[ωB97M-V/C-PCM//B3LYP-D4] the aqueous cleavage of the Ge-O bond of Ge(OGeH3)(OH)2-OGeH3 (a cluster model of GeO2) by acid hydrolysis with H3O⁺, 3 further explicit waters, etchant at 1 mol/L, associative path (remark: this method missed its lab check; probably too high, as the hydronium must stay beside the bond): Gibbs energy barrier at 25 °C (largest rise from the reactants or any minimum reached first) = 52.5 kJ/mol, log10 of the Eyring rate per bond in s⁻¹ (25 °C, 1 mol/L of etchant) = 3.6
[ωB97M-V/SMD//B3LYP-D4] H2O2-induced oxidation in water of the Ge–Sn linkage in a GeH2(OH)–SnH3 cluster representing GeSn, microsolvated by 3 additional waters, etchant at 1 mol L⁻¹, alternative to the lowest-energy path found, oxidation in a single step (remark: this method missed its lab check): Gibbs energy barrier at 25 °C (largest rise from the reactants or any minimum reached first) = 139.0 kJ/mol